Relaxed structures from a DFT study of a free-standing 1.83 nm thick (100) film of Al2Sc (Fd-3m); 19 atomic layers, both faces Al-terminated

They can include metastable forms, forms that only their symmetry keeps from distorting, and reference structures, such as a clean host or a free molecule. Many lattices were held, and may come from another functional.

A film (20 Al and 9 Sc atoms), relaxed in PBEsol:
29
Lattice="5.3436 0 0 0 5.3436 0 0 0 32" pbc="T T F"
Al 0 1.38 7.533
Al 0 3.964 7.533
Sc 2.672 2.672 8.538
Al 1.324 0 9.408
Al 4.02 0 9.408
Sc 0 2.672 10.345
Al 2.672 1.333 11.297
Al 2.672 4.01 11.297
Sc 0 0 12.261
Al 1.334 2.672 13.177
Al 4.009 2.672 13.177
Sc 2.672 0 14.116
Al 0 1.335 15.059
Al 0 4.009 15.059
Sc 2.672 2.672 16
Al 1.335 0 16.941
Al 4.009 0 16.941
Sc 0 2.672 17.884
Al 2.672 1.334 18.823
Al 2.672 4.009 18.823
Sc 0 0 19.739
Al 1.333 2.672 20.703
Al 4.01 2.672 20.703
Sc 2.672 0 21.655
Al 0 1.324 22.592
Al 0 4.02 22.592
Sc 2.672 2.672 23.462
Al 1.38 0 24.467
Al 3.964 0 24.467

A film (20 Al and 9 Sc atoms), relaxed in r2SCAN:
29
Lattice="5.3436 0 0 0 5.3436 0 0 0 32" pbc="T T F"
Al 0 1.375 7.491
Al 0 3.969 7.491
Sc 2.672 2.672 8.485
Al 1.322 0 9.378
Al 4.022 0 9.378
Sc 0 2.672 10.314
Al 2.672 1.332 11.275
Al 2.672 4.012 11.275
Sc 0 0 12.24
Al 1.336 2.672 13.165
Al 4.008 2.672 13.165
Sc 2.672 0 14.111
Al 0 1.337 15.055
Al 0 4.007 15.055
Sc 2.672 2.672 16
Al 1.337 0 16.945
Al 4.007 0 16.945
Sc 0 2.672 17.889
Al 2.672 1.336 18.835
Al 2.672 4.008 18.835
Sc 0 0 19.76
Al 1.332 2.672 20.725
Al 4.012 2.672 20.725
Sc 2.672 0 21.686
Al 0 1.322 22.622
Al 0 4.022 22.622
Sc 2.672 2.672 23.515
Al 1.375 0 24.509
Al 3.969 0 24.509
